Computed values

1. LiTl5O8 (No. 216), (100) surface plane: r²SCAN E_surf 0.59 J/m^2
2. BaCu2SnS4 (No. 152): r2SCAN's bands fitted to HSE06's (with spin-orbit coupling) band gap used in the calculation (HSE06 with spin-orbit coupling) 1.64 eV
3. HfZr2C2 (No. 70), (001) surface plane: r²SCAN E_surf 2.40 J/m^2
4. Ca2CdSb2 (No. 62): Boltzmann equation in r2SCAN+rVV10 fraction of the phonon thermal conductivity carried by interband tunneling at 300 K (r2SCAN BTE) 22.00 %, anisotropy factor κ_lat(max)/κ_lat(min) at T = 300 K from the BTE with the r2SCAN meta-GGA 1.69, smallest eigenvalue of the κL tensor at 300 K (r2SCAN-BTE) 0.57 W/m-K, mean fractional phonon linewidth at T = 300 K from r²SCAN Boltzmann transport calculations 6.00 %, average lattice thermal conductivity at 300 K from the Boltzmann transport equation with r2SCAN 0.73 W/m-K
5. Li2CdAl (No. 51): time-dependent r2SCAN main EELS peak energy (TDDFT) 11.4 eV
6. Cu4BiP10 (No. 160): r²SCAN hyperbolic bandwidth 0.00 eV, C*ab 3, CIE L* 68.4, CIE a* 2, b* value -3, smallest eigenvalue of the plasma frequency tensor 1.98 eV
7. TmMn2O5 (Pbam), gap: HSE06, wavelength: 365, thickness: 500: r2SCAN with independent particles and HSE06's gap, where absorption reaches 1 per μm (remark: by direct transitions alone, 0.04 eV above the indirect gap) absorption onset (α = 1 μm⁻¹) 3.05 eV
8. Y3Co4 (Immm): r²SCAN maximum on-site magnetic moment 1.54 μ_B, magnetic polarization J 0.00 T, abs((N_↑ − N_↓)/(N_↑ + N_↓)) at EF 0.00 %, FM stabilisation energy against the most favourable competing order -49 meV per magnetic atom